DFT results

DD-PBE0 on HSE06 geometries predicts that a C–Ca defect pair (C_N–Ca_Al) in AlN (aluminum nitride) (charge +1, spin 1/2, about Cs symmetry, nucleus: Al with 3 N at 1.87 Å and 1 C at 1.97 Å, 3.3 Å from the atom with the most spin) (remark: this charge is never the stable one; the isotropic part lacks core polarization) has an isotropic hyperfine parameter a for ²⁷Al of 5.69 MHz and a ²⁷Al anisotropic hyperfine constant b (A∥ = a + 2b) of -1.25 MHz. hybrid DFT (HSE06) gives a F–Zn defect pair (F_O–Zn_Al) in alpha-alumina (space group R-3c) (charge -1, spin 1/2, about C1 symmetry, nucleus: Al with 5 O at 1.81 to 2.02 Å and 1 F at 2.10 Å, 2.84 Å from the atom with the most spin) (remark: this charge is never the stable one; the isotropic part lacks core polarization) an isotropic hyperfine parameter a for ²⁷Al of 56.0 MHz and a ²⁷Al anisotropic hyperfine constant b (A∥ = a + 2b) of 3.95 MHz.